## Mg3Ir4Si (No. 139)
DFT-HSE06 results
electronic DOS in a window of about ±0.2 eV centered on the Fermi energy: 0.218 states/eV per atom
shear modulus (VRH average): 112.1 GPa
Young's modulus E in the Hill approximation: 282.2 GPa
C11: 360.7 GPa
C12: 122.1 GPa
C13: 121.0 GPa

## Cr3Fe (P63/mmc)
optPBE-vdW results
electronic DOS in a window of about ±0.2 eV centered on the Fermi energy: 1.950 states/eV per atom

## Ag2F3 (No. 167), relaxed from R-3c
DFT-HSE06 results
remark: doubtful: the run may have ended in a false, metastable or unconverged electronic or spin state
electronic DOS in a window of about ±0.2 eV centered on the Fermi energy: 0.296 states/eV per atom

## MnBaAs (No. 129), at 4.5 gigapascals
PBEsol+SOC results
electronic DOS in a window of about ±0.2 eV centered on the Fermi energy: 0.463 states/eV per atom
maximum site-projected spin moment: 1.865 μ_B
magnitude of the largest atomic orbital magnetic moment: 0.024 μ_B

## Ta2Ni (I4/mmm), on the lattice of Ta2Pt
DFT-r2SCAN results
electronic DOS in a window of about ±0.2 eV centered on the Fermi energy: 1.052 states/eV per atom
average Fermi velocity: 3.689 10⁵ m/s
C11: 186.5 GPa
C12: 158.8 GPa
C13: 95.89 GPa
C33: 213.6 GPa

## Hf2Si3N5 (No. 139)
DFT-PBEsol results
electronic DOS in a window of about ±0.2 eV centered on the Fermi energy: 0.231 states/eV per atom

## Mo3Hf4 (No. 12)
DFT-r2SCAN results
electronic DOS in a window of about ±0.2 eV centered on the Fermi energy: 1.080 states/eV per atom

## In2Ga2SeTe3 (R3m), -2.4% biaxial strain in the (0001) plane
DFT-r2SCAN results
remark: doubtful
electronic DOS in a window of about ±0.2 eV centered on the Fermi energy: 0.330 states/eV per atom
strain energy: 7.863 meV per atom

## AlMo2N (No. 194)
AM05 results
electronic DOS in a window of about ±0.2 eV centered on the Fermi energy: 0.791 states/eV per atom

## AlCo2Ta2 (No. 127)
DFT-r2SCAN results
electronic DOS in a window of about ±0.2 eV centered on the Fermi energy: 0.589 states/eV per atom

## CoRh8 (No. 139), at 6 gigapascals
DFT-PBEsol results
electronic DOS in a window of about ±0.2 eV centered on the Fermi energy: 1.404 states/eV per atom
degree of spin polarisation around EF: 9.88 %

## NbIrCo2 (Amm2)
vdW-DF-C09 results
electronic DOS in a window of about ±0.2 eV centered on the Fermi energy: 0.828 states/eV per atom

## Pd2B (No. 58), under biaxial strain of +1.5% in the (001) plane
DFT-PBEsol results
electronic DOS in a window of about ±0.2 eV centered on the Fermi energy: 0.270 states/eV per atom
strain energy: 4.535 meV per atom
avg. in-plane stress (+ = tension): 3.877 GPa

## MoAg2Br6 (No. 148), ε_[11-20] = +0.5%, uniaxial
r2SCAN+rVV10 results
electronic DOS in a window of about ±0.2 eV centered on the Fermi energy: 0.553 states/eV per atom
degree of spin polarisation around EF: 96.34 %
maximum site-projected spin moment: 2.075 μ_B
strain energy: 0.044 meV per atom
uniaxial stress σ (positive in tension): 0.141 GPa

## MgZnSn (P63/mmc), on the lattice of MgZnGe
DFT-PBEsol results
electronic DOS in a window of about ±0.2 eV centered on the Fermi energy: 0.252 states/eV per atom

## hcp Cu, under biaxial strain of +1.5% in the (0001) plane
DFT-r2SCAN results
electronic DOS in a window of about ±0.2 eV centered on the Fermi energy: 0.309 states/eV per atom
average Fermi velocity: 10.06 10⁵ m/s
strain energy: 4.457 meV per atom
avg. in-plane stress (+ = tension): 4.448 GPa

## NiCu2Ir (No. 139)
DFT-r2SCAN results
electronic DOS in a window of about ±0.2 eV centered on the Fermi energy: 1.304 states/eV per atom
average Fermi velocity: 2.183 10⁵ m/s
degree of spin polarisation around EF: -59.90 %
maximum site-projected spin moment: 0.590 μ_B

## Al5Ru2Co2Rh (No. 123)
DFT-HSE06 results
remark: doubtful
electronic DOS in a window of about ±0.2 eV centered on the Fermi energy: 0.225 states/eV per atom

## Ga2ScY5O2 (No. 38), [010], [100] shear strain component = +1.5%
DFT-r2SCAN results
electronic DOS in a window of about ±0.2 eV centered on the Fermi energy: 0.689 states/eV per atom
strain energy: 0.795 meV per atom
shearing stress: 0.831 GPa

## In2Pu (No. 191)
DFT-PBEsol results
remark: not the ground state; doubtful
electronic DOS in a window of about ±0.2 eV centered on the Fermi energy: 2.517 states/eV per atom

## AuCeOS (No. 67), [010], [001] shear strain component = +3.6%
OFR2 results
remark: doubtful: the cells may be in different spin or electronic states, so their differences needn't come from the stated change
electronic DOS in a window of about ±0.2 eV centered on the Fermi energy: 0.660 states/eV per atom
degree of spin polarisation around EF: 73.54 %
maximum site-projected spin moment: 0.785 μ_B

## VNbTa2C3 (No. 8)
mTASK results
electronic DOS in a window of about ±0.2 eV centered on the Fermi energy: 0.398 states/eV per atom

## ScMg5 (Cm), at 1 GPa
DFT-r2SCAN results
electronic DOS in a window of about ±0.2 eV centered on the Fermi energy: 0.626 states/eV per atom

## Bi2GaIn (No. 12), under biaxial strain of +0.8% in the (001) plane
SOGGA results
electronic DOS in a window of about ±0.2 eV centered on the Fermi energy: 0.403 states/eV per atom